Simulation summary

compound & case & functional & Zn(central)–Se(leaving) bond length [Å] & magnitude of the imaginary frequency ν‡ [cm-1] \\
\hline
second transition state for Zn–Se bond cleavage in Zn(OH)(H₂O)₂-SeH (ZnSe cluster model) by HCl in aqueous solution & 3 further explicit waters, etchant at 1 mol/L, its parts already together, a path on which the metal first binds the new group; at this point: Zn-Se breaks & B3LYP-D4/C-PCM & 3.347 & 81 \\